First-principles data

With harmonic transition-state theory on rev-vdW-DF2, we obtain for the reaction RhCp(CO)2* + H* → Rh(CO)2* + CpH* on Rh(211) (remark: this method missed its lab check on barriers; the saddle is only one stage's, and another may be higher; DFT didn't follow the whole path) a base-10 logarithm of the per-site reverse rate constant in s⁻¹ at 300 °C and unit coverages of 7.9. With RPBE-D3//r2SCAN+rVV10, we obtain for SiMe3(NHSiMe3) adsorbed on β-Si3N4(0001) with 6.0 F and 6.0 NH per nm² (non-dissociative adsorption, θ = 0.67 nm⁻²) (remark: not checked against measurements) a ΔE_ads (negative means binding) of -0.56 eV.